DFT results

Calculations on SiH3SiHSiH3 adsorbed on the silicon-terminated (112) face of tetragonal WSi2 already covered with 18.5 tungsten atoms per square nanometer (1.24 nm² cell) with rev-vdW-DF2 (remark: this method missed its lab check on clean surfaces; an adsorbate has partly split; an adsorbed state may be short-lived; the layer is metastable) yield a ΔE_form (ref. SiH4(g) and H2(g)) of -5.49 eV and an adsorption energy relative to that on the clean surface (positive = destabilized) of -4.36 eV.

With rev-vdW-DF2, we obtain for CH3C(C)CH2 adsorbed on Al-terminated D023-ZrAl3(110) (remark: this method missed its lab check) a ΔE_form (ref. CH4(g) and H2(g)) of 3.76 eV.

Calculations on SiH2N(CH3)2 on (110)-oriented tetragonal MoSi2 with a mixed Mo/Si terminating layer with rev-vdW-DF2 (remark: this method missed its lab check) yield a formation energy w.r.t. CH4(g) + NH3(g) + SiH4(g) + H2(g) of 0.00 eV.

With optB88-vdW//rev-vdW-DF2, we obtain for Al(N(CH3)2)(acac) adsorbed on Al/Cu-terminated η2-CuAl(001) (axes b < c < a) (acac: acetylacetonate) (remark: the same calculation in rev-vdW-DF2 missed its lab check) a formation energy (reference states: Al(s), CH4(g), H2O(g), NH3(g), H2(g)) of 2.23 eV.

Calculations on AlCpI adsorbed on Al-terminated Ni2Al3(10-11) with optB88-vdW//rev-vdW-DF2 (remark: the same calculation in rev-vdW-DF2 missed its lab check) yield an E_f (vs. Al(s), CH4(g), HI(g), H2(g)) of 2.80 eV.

Calculations on CHC(C)O adsorbed on the Ir (100) facet with RPBE//rev-vdW-DF2 (remark: the same calculation in rev-vdW-DF2 missed its lab check) yield a formation energy (gas-phase references: CH4, H2O, H2) of 4.62 eV.

With rev-vdW-DF2, we obtain for CHOH adsorbed on Rh(211) precovered with 2.8 CH2CHCH2 per nm² (1.07 nm² cell) (remark: this method missed its lab check on clean surfaces) a formation energy (gas-phase references: CH4, H2O, H2) of 1.17 eV.

With optB88-vdW//rev-vdW-DF2, we obtain for the CH3CCHC(CH3)O adsorbate on the Co/Si-terminated CoSi2(110) facet (remark: the same calculation in rev-vdW-DF2 missed its lab check) a formation energy (gas-phase references: CH4, H2O, H2) of 3.57 eV.

Calculations on O_i near the interfaces of Hf0.5Zr0.5O2 with a SiO2 interlayer on Si(001) (0.3 Å into the amorphous Hf0.5Zr0.5O2 from interface 2, the first interface of SiO2 with Hf0.5Zr0.5O2, bonded to 1 Hf + 1 O + 1 Zr at charge 0, bonded to 1 Si + 1 Zr at charge -2, Fermi level at the VBM of Si, against O2 molecules) with DFT (r2SCAN) (remark: one site in one model; not checked against measurements) yield a ΔH_f (q = 0) of 1.09 eV.

With rev-vdW-DF2, we obtain for NiCl on Si-terminated NiSi2(111) with 6.1 I atoms per nm² preadsorbed (1.15 nm² cell) (remark: this method missed its lab check on clean surfaces; an adsorbed state may be short-lived) an E_form (ref. Ni(s), HCl(g), H2(g)) of -0.84 eV and an adsorption energy relative to that on the clean surface (positive = destabilized) of 0.51 eV.

Calculations on an O vacancy near the interface of SiO2 on Si-strained Si0.5Ge0.5(001) (5.6 Å into the amorphous SiO2 from interface 1, at a site bonded to 2 Si, Fermi level at the VBM of Si0.5Ge0.5, against O2 molecules) with hybrid DFT (HSE06) (remark: one site in one model; not checked against measurements) yield a ΔH_f (q = 0) of 5.84 eV.

With hybrid DFT (HSE06), we obtain for N on O's site in amorphous Ga-Zn oxide (Ga:Zn = 2:1) (mean over sites, Fermi level at the conduction band minimum, against ½N2 and ½O2) (remark: a learned potential made the glass; not checked against measurements, and a related check on crystals missed; a single hole may be bound too weakly) a charged-state formation energy (q = 0) of 4.60 eV.

With DFT (r2SCAN), we obtain for interstitial H near the HfO2/GaN(0001) interface (3.9 Å into the amorphous HfO2 from interface 1, the Ga face, (0001), of GaN against HfO2, bonded to 1 O at charge +1, bonded to 3 Hf at charge -1, Fermi level at the VBM of GaN, against H2 molecules) (remark: one site in one model; includes a wider rearrangement of the stack; not checked against measurements) a ΔH_f (q = +1) of -3.85 eV.

Calculations on BH2 adsorbed on Br-precovered Mo(321) with 6.3 Br atoms per nm² (1.11 nm² cell) with r2SCAN+rVV10//rev-vdW-DF2 (remark: the same calculation in rev-vdW-DF2 missed its lab check on clean surfaces) yield a ΔE_form (ref. BH3(g) and H2(g)) of -2.39 eV and an adsorption energy relative to that on the clean surface (positive = destabilized) of 0.57 eV.

Calculations on O interstitial in amorphous In-Zn-O (In:Zn = 2:1) (at a site where it rests at charge 0 as a peroxide ion, with O bonded to In at 2.26 Å, In at 2.31 Å, In at 2.34 Å, and O bonded to In at 2.22 Å, In at 2.33 Å, Zn at 2.47 Å, Fermi level at the conduction band minimum, against ½O2) with DD-PBE0 (remark: a learned potential made the glass; not checked against measurements, and a related check on crystals missed; a single hole may be bound too weakly; one site in one model; includes a lasting rearrangement of the glass) yield a charged-state formation energy (q = -1) of -0.06 eV.

With HISS, we obtain for oxygen interstitial close to the amorphous Al2O3/amorphous InGaZn4O7 interface (0.3 Å into the amorphous Al2O3 from interface 2, bonded to 3 Al at charge 0, bonded to 3 Al at charge -2, Fermi level at the VBM of amorphous InGaZn4O7, against O2 molecules) (remark: one site in one model; the defect moves or rebonds away from this site; not converged with the cell's size; not checked against measurements) a ΔH_f (q = -1) of 3.10 eV and a ΔH_f (q = -2) of 5.02 eV.

Calculations on carbon interstitial near the interface of nitrided SiO2 on polar 4H-SiC surfaces (1.8 Å into the amorphous SiO2 from interface 1, the Si face, (0001), of 4H-SiC against nitrided SiO2, bonded to 1 C + 1 H at charge +2, bonded to 1 C + 2 Si at charge -2, Fermi level at the VBM of 4H-SiC, against graphite) with DFT (r2SCAN) (remark: one site in one model; not converged with the cell's size; not checked against measurements) yield a ΔH_f (q = -2) of 5.83 eV.

Calculations on cyclo[CCH2CHCHCH] adsorbed on Hf/N-terminated HfN(100) with RPBE//rev-vdW-DF2 (remark: the same calculation in rev-vdW-DF2 missed its lab check) yield a ΔE_form (ref. CH4(g) and H2(g)) of 6.88 eV.

With DFT (r2SCAN), we obtain for O_i near the interfaces of HfO2 with a SiO2 interlayer on Si(110) (2.3 Å into the amorphous HfO2 from interface 3, the second interface of SiO2 with HfO2, bonded to 3 Hf + 1 O at charge 0, bonded to 2 Hf at charge -2, Fermi level at the VBM of Si, against O2 molecules) (remark: one site in one model; not converged with the cell's size; not checked against measurements) a ΔH_f (q = -2) of -1.26 eV.

With HISS, we obtain for an O vacancy near the interface of SiO2 on Si-strained Si0.75Ge0.25(001) (0.4 Å into the amorphous SiO2 from interface 1, at a site bonded to 2 Si, Fermi level at the VBM of Si0.75Ge0.25, against O2 molecules) (remark: one site in one model; not checked against measurements) a ΔH_f (q = +2) of 7.78 eV, a ΔH_f (q = +1) of 7.85 eV and a ΔH_f (q = 0) of 5.25 eV.

With r2SCAN+rVV10//rev-vdW-DF2, we obtain for Al(CH3)2 on Al-terminated Al3Ti(110) with 10.0 Cl atoms per nm² preadsorbed (1.4 nm² cell) (remark: the same calculation in rev-vdW-DF2 missed its lab check on clean surfaces; the surface itself rearranges; the layer rearranges into a lower form than its reference; an adsorbed state may be short-lived; may include a further rebuilding of the surface) an E_form (ref. Al(s), CH4(g), H2(g)) of 0.45 eV.

With HISS, we obtain for substitutional N on an O site near the amorphous SiO2/amorphous InGaZnO4 interface (1.3 Å into the amorphous InGaZnO4 from interface 1, at a site bonded to 1 Ga + 2 In, Fermi level at the VBM of amorphous InGaZnO4, against N2 molecules and O2 molecules) (remark: one site in one model; not checked against measurements) a ΔH_f (q = 0) of 4.66 eV and a ΔH_f (q = -1) of 7.50 eV.

Calculations on interstitial H in amorphous In-Si oxide (In:Si = 5:1) (mean over sites, Fermi level at the conduction band minimum, against ½H2) with HSE06 (relaxed in HSE06) (remark: a learned potential made the glass; not checked against measurements; some of its traps are shallow in r2SCAN, and may ionise in a larger cell) yield a charged-state formation energy (q = -1) of 0.40 eV.

Calculations on SiH2CH3 on Ni/Si-terminated NiSi(111) with 1.9 dmap nm⁻² preadsorbed (1.54 nm² cell, dmap: 1-dimethylamino-2-propoxide) with optB88-vdW//rev-vdW-DF2 (remark: the same calculation in rev-vdW-DF2 missed its lab check on clean surfaces; the layer has a lower arrangement that the search missed) yield a formation energy (gas-phase references: CH4, SiH4, H2) of -0.78 eV.

Calculations on substitutional Zn on an Hf site near the amorphous HfO2/amorphous In3GaZn2O8 interface (2.5 Å into the amorphous HfO2 from interface 2, at a site bonded to 7 O, Fermi level at the VBM of amorphous In3GaZn2O8, against hcp Zn and hcp Hf) with HISS (remark: one site in one model; includes a wider rearrangement of the stack; a hybrid's energy for a metal is a doubtful reference; not checked against measurements) yield a ΔH_f (q = 0) of 9.79 eV.

Calculations on V_O defect in the interface region of a-Y2O3 on a-SiO2 (5.6 Å into the amorphous SiO2 from interface 1, at a site bonded to 2 Si, Fermi level at the VBM of amorphous Y2O3, against O2 molecules) with DFT (r2SCAN) (remark: one site in one model; includes a wider rearrangement of the stack; an unsure charge correction; not checked against measurements) yield a ΔH_f (q = +2) of 3.36 eV.

Calculations on CF2C(O)CHC(CF3)O on Al/Cu-terminated θ-CuAl2(101) with optB88-vdW//rev-vdW-DF2 (remark: the same calculation in rev-vdW-DF2 missed its lab check) yield a formation energy w.r.t. H2O(g) + CH4(g) + HF(g) + H2(g) of 7.38 eV.

Calculations on O_i in a-InGaZnO4 (quench rate 3 K/ps) (at a site where it rests at charge 0 as a peroxide ion, with O bonded to Ga at 2.01 Å, In at 2.19 Å, In at 2.30 Å, and O bonded to Zn at 1.96 Å, In at 2.42 Å, Fermi level at the conduction band minimum, against ½O2) with HSE06 (relaxed in HSE06) (remark: a learned potential made the glass; not checked against measurements, and a related check on crystals missed; one site in one model) yield a charged-state formation energy (q = 0) of 1.16 eV, a charged-state formation energy (q = -1) of 0.44 eV and a charged-state formation energy (q = -2) of -0.69 eV.

Calculations on CH3NC adsorbate on delta-Ni2Si(100) indexed with b < a < c, Ni termination, precovered with Si at 15.3 nm⁻² (1.05 nm² cell) with RPBE//rev-vdW-DF2 (remark: the same calculation in rev-vdW-DF2 missed its lab check on clean surfaces) yield a formation energy (gas-phase references: CH4, NH3, H2) of 3.74 eV and an adsorption energy relative to that on the clean surface (positive = destabilized) of 0.49 eV.

Calculations on H_i near the interfaces of ZrO2 with a SiO2 interlayer on Si(001) (1.0 Å into the amorphous ZrO2 from interface 3, the second interface of SiO2 with ZrO2, bonded to 1 O at charge +1, bonded to 2 Zr at charge -1, Fermi level at the VBM of Si, against H2 molecules) with hybrid DFT (HSE06) (remark: one site in one model; not checked against measurements) yield a ΔH_f (q = +1) of -0.13 eV.

Calculations on SiH2I adsorbed on Ru/Si-terminated CsCl-type RuSi(110) precovered with 12.3 O per nm² (0.97 nm² cell) with rev-vdW-DF2 (remark: this method missed its lab check on clean surfaces; the surface itself rearranges; the layer rearranges into a lower form than its reference; an adsorbed state may be short-lived; the layer has a lower arrangement that the search missed; the search may have missed a lower arrangement of the layer; may include a further rebuilding of the surface) yield a formation energy (gas-phase references: SiH4, HI, H2) of -1.28 eV and an adsorption energy relative to that on the clean surface (positive = destabilized) of 1.03 eV.

With rev-vdW-DF2, we obtain for [Pt(cyclo-CH2CH2CHCHCH2CHCHCH)(CH3)2] adsorbed on the (111) surface of platinum (remark: this method missed its lab check; an adsorbate's ring lies on the surface, and has nearly left its metal) an E_form (ref. Pt(s), CH4(g), H2(g)) of 7.81 eV.